{"formula": "Al1 Au2", "case": "(001)-oriented slab, approx. thickness 11 Å, Zn instead of the outermost Au", "xc": "WC", "DOS within ~0.2 eV of EF [states/eV per atom]": 0.400}
{"formula": "(001) orthorhombic Co5 Fe1 Ga6 surface", "sg": "#71", "case": "thickness t = 6.0 Å", "xc": "PBEsol", "surface energy σ [J m⁻²]": 1.84}
{"formula": "cubic As1 Mn1 Ru2", "sg": "#225", "case": "neutral ruthenium-site vacancy (V_Ru), vs. pure elements, 32 atoms/cell", "xc": "r2SCAN", "formation enthalpy [eV]": 0.02}
{"formula": "(110) tetragonal Co3 Ti2 Y1 surface", "sg": "#123", "case": "thickness t = 4.2 Å", "xc": "MACE-MPA-0 (machine-learned potential)", "surface energy σ [J m⁻²]": 1.27}
{"formula": "Hf5IrGa2", "sg": "Fmmm", "case": "Zr substituting for Hf (6-fold site), 1 in 20", "xc": "r2SCAN", "ΔE_sub [eV]": -0.10}
{"formula": "Co5Si3", "sg": "Cmmm", "xc": "LDA", "remark": "doubtful", "V/N [Å^3/atom]": 10.0}
{"formula": "fluorite NpO2", "case": "tantalum dopant on a neptunium site (Ta_Np), sublattice concentration 1/8", "xc": "TM", "total spin moment ms of the cell [μB]": 22, "largest on-site spin moment [μB]": 3.264}
{"formula": "TaWSe3Te", "sg": "Imm2", "case": "neutral Se vacancy (site 2 of 3), 24-atom cell, from the pure elements", "xc": "r²SCAN+rVV10", "formation enthalpy [eV]": 3.62}